Computed values

cubic perovskite BaNbO₃ (space group Pm-3m, No. 221), point defect W_{Nb}, on 1 of 7 sublattice sites by PET-MAD-S 1.6 (machine-learned potential) -> energy of substitution 2.38 eV
Cs3PtO4 (space group I4/mmm), N substituting for O, 1 in 16 by r²SCAN -> energy of substitution 3.26 eV
ordered KNaSe₀.₅Te₀.₅ (space group P4mm, No. 99), point defect Ag_{Na}, on 1 of 8 sublattice sites by BEEF-vdW -> energy of substitution 1.23 eV
Bi2 O5 Sr2 (space group P2₁/c, No. 14), point defect Sb_{Bi}, on 1 of 8 sublattice sites by PET-MAD-S 1.6 (machine-learned potential) -> energy of substitution -0.57 eV
ScZrS (space group P4/nmm), Sb substituting for Sc, 1 in 8 by LDA (remark: doubtful: it includes the strain energy of another functional's geometry) -> energy of substitution 2.02 eV
Ta5NbC3 (space group P3m1), Mo substituting for Ta (site 4 of 5), 1 in 20 by r2SCAN+SOC (remark: doubtful: it includes the strain energy of another functional's geometry) -> energy of substitution 0.96 eV
C3 Si2 Ti1 (space group P3m1, No. 156), point defect Hf_{Ti}, on 1 of 9 sublattice sites by HSE (remark: doubtful: it includes the strain energy of another functional's geometry) -> energy of substitution 0.63 eV
Ba5 Bi2 O2 (space group P4/mmm, No. 123), point defect Sn_{Bi} (12-fold site), on 1 of 8 sublattice sites by vdW-DF-C09 (remark: doubtful: it includes the strain energy of another functional's geometry) -> energy of substitution 1.25 eV
C3 Hf1 Ta3 (space group R3m, No. 160), point defect Nb_{Ta} (site 3 of 3), on 1 of 12 sublattice sites by HSE -> energy of substitution 0.09 eV
La5 O1 Sn3 (space group P6₃/mcm, No. 193), point defect Bi_{Sn}, on 1 of 12 sublattice sites by r²SCAN (remark: doubtful: it includes the strain energy of another functional's geometry) -> energy of substitution -0.51 eV
Co2HfSi2 (space group I4/mmm), Ti substituting for Hf, 1 in 5 by GGA-PBEsol -> energy of substitution 0.72 eV
Al2 N1 Ti6 (space group P-3m1, No. 164), point defect Zn_{Al}, on 1 of 6 sublattice sites by LDA (remark: doubtful: it includes the strain energy of another functional's geometry) -> energy of substitution 0.61 eV
B6 Sc2 Ti1 (space group P-31m, No. 162), point defect Lu_{Sc}, on 1 of 12 sublattice sites by HSE -> energy of substitution 0.90 eV
MgTiAuAg (space group F-43m), Ni substituting for Ag, 1 in 8 by HSE -> energy of substitution -0.26 eV
chalcopyrite CuInS2 (space group I-42d), Nb substituting for In, 1 in 8 by AM05 (remark: doubtful: it includes the strain energy of another functional's geometry) -> energy of substitution 0.82 eV
ordered Hf₀.₅Zr₀.₅NbSn (space group I4mm, No. 107), point defect Sb_{Sn} (next to 4 Hf, 4 Nb and 1 Zr), on 1 of 10 sublattice sites by optB88-vdW (remark: doubtful: it includes the strain energy of another functional's geometry) -> energy of substitution -0.51 eV
Al3 Ga1 N3 P1 (space group Cm, No. 8), point defect Sn_{Ga}, on 1 of 4 sublattice sites by GGA-PBEsol (remark: doubtful) -> energy of substitution 0.89 eV
Cd2 Pb5 Se2 Te5 (space group Cm, No. 8), point defect P_{Te} (site 2 of 5), on 1 of 15 sublattice sites by GGA-PBEsol -> energy of substitution 1.24 eV
Bi2 Fe1 Zr6 (space group P31m, No. 157), point defect Sb_{Bi}, on 1 of 6 sublattice sites by r²SCAN (remark: doubtful: a reported test of magnetic order or of stability may not show what is said of it) -> energy of substitution -0.95 eV
Al3 As1 Sb2 (space group Pm, No. 6), point defect Zn_{Al} (site 4 of 6), on 1 of 12 sublattice sites by HSE (remark: doubtful: it includes the strain energy of another functional's geometry) -> energy of substitution 1.02 eV
Al1 As6 In6 Sb1 (space group Cm, No. 8), point defect Sn_{As} (site 2 of 6), on 1 of 18 sublattice sites by BEEF-vdW -> energy of substitution 1.28 eV
ordered Ga₁.₅Al₀.₅NAs (space group P3m1, No. 156), point defect Se_{As} (next to 1 Al and 3 Ga), on 1 of 8 sublattice sites by LDA (remark: doubtful: it includes the strain energy of another functional's geometry) -> energy of substitution -0.39 eV
wurtzite gallium nitride (space group P6₃mc, No. 186), point defect Ti_{Ga}, on 1 of 24 sublattice sites by PET-OMat-S (machine-learned potential) -> energy of substitution -1.59 eV
Ti2Nb2CN3 (space group P4mm), P substituting for N (site 3 of 3), 1 in 12 by GGA-PBEsol -> energy of substitution 3.73 eV
Mo1 Ni2 Pt1 (space group Pnma, No. 62), point defect Al_{Pt}, on 1 of 8 sublattice sites by r²SCAN -> energy of substitution 0.13 eV
Cu2 Hg1 S1 Si1 Te3 (space group Cm, No. 8), point defect As_{Te} (site 1 of 2), on 1 of 12 sublattice sites by LDA -> energy of substitution 0.48 eV
Mn5Si3-type Y₅Si₃, point defect Ta_{Y} (15-fold site), on 1 of 20 sublattice sites by HSE -> energy of substitution 2.11 eV
ordered Hf₀.₅Ti₀.₅CuGe₂ (space group P4mm, No. 99), point defect W_{Ti}, on 1 of 4 sublattice sites by r2SCAN+SOC (remark: doubtful: it includes the strain energy of another functional's geometry) -> energy of substitution 1.77 eV
V3Co2Ga2 (space group R-3m), Mo substituting for V (next to 4 Co, 6 Ga and 4 V), 1 in 12 by BEEF-vdW (remark: doubtful: it includes the strain energy of another functional's geometry) -> energy of substitution 0.41 eV
ordered Sn₀.₂Ge₀.₆Si₀.₂ (space group Cm, No. 8), point defect Ga_{Ge} (site 4 of 6), on 1 of 18 sublattice sites by r²SCAN (remark: doubtful) -> energy of substitution -0.01 eV
Cs2 H2 Pd1 (space group I4/mmm, No. 139), point defect Rb_{Cs}, on 1 of 10 sublattice sites by SCAN+rVV10 (remark: doubtful: it includes the strain energy of another functional's geometry) -> energy of substitution 0.09 eV
Cu1 Hf2 La1 N4 (space group Cmcm, No. 63), point defect Sr_{La}, on 1 of 6 sublattice sites by HSE (remark: doubtful: it includes the strain energy of another functional's geometry) -> energy of substitution 2.58 eV